Computed values

- unsupported 16-cation-layer ZrO2 (112) slab cleaved from the tetragonal P42/nmc phase, Miller indices referred to a 3.6 × 3.6 × 5.2 Å cell, clean surface: PBEsol on r2SCAN+rVV10 geometries (remark: not checked against measurements) γ_surf (mean of both faces) 1.56 J/m^2, total energy relative to the bulk m-phase (P21/c) 304.2 meV per cation, energy of the uncleaved crystal above the bulk monoclinic phase (space group P21/c) 78.7 meV per cation, absolute vacuum-level difference between the two surfaces 0.00 eV
- a free-standing (110) film of 4 cation layers cut from non-polar orthorhombic (Pbcn) HfO2, indexed on a 4.9 × 5.7 × 5.2 Å cell, with 2 H2O taken up on each face per 39 Å² cell: LDA on r2SCAN+rVV10 geometries (remark: the same calculation in r2SCAN+rVV10 missed its lab check) γ_surf (mean of both faces, relative to the crystal and free H2O at 0 K) -0.18 J/m^2, reaction energy per H2O taken up by the bare film (negative if exothermic) -2.207 eV
- unsupported 6-cation-layer Hf0.5Zr0.5O2 (110) slab cleaved from the tetragonal P42/nmc phase, 2 peroxo-type O adatom(s) per 26 Å² surface cell on each side, layer-by-layer Hf/Zr ordering, indices of the 3.6 × 3.6 × 5.2 Å bulk cell: r2SCAN+rVV10 (remark: not checked against measurements; it may have no barrier to the lower form; only metastable) γ_surf (mean of both faces, relative to the crystal and free O2 at 0 K) 2.28 J/m^2, E_rel w.r.t. monoclinic P21/c bulk and O2(g) at 0 K 716.8 meV per cation, ΔE per O added as peroxide (from bare film + O2, ΔE < 0 favourable) 0.071 eV, energy relative to the most stable structure found for this film 72 meV per cation, absolute vacuum-level difference between the two surfaces 0.01 eV, ionisation potential shift relative to the clean slab (measured from the bulk valence band maximum, averaged over the two faces) 1.42 eV
- orthorhombic Si2Zr(130) slab [Cmcm, #63], outer planes as cut: Si/Zr/Si/Si at depths of 0.0/0.2/0.3/1.2 Å, axes: 3.7 × 14.8 × 3.7 Å: RPBE//rev-vdW-DF2 (remark: not checked against measurements) γ_surf 1.35 J/m^2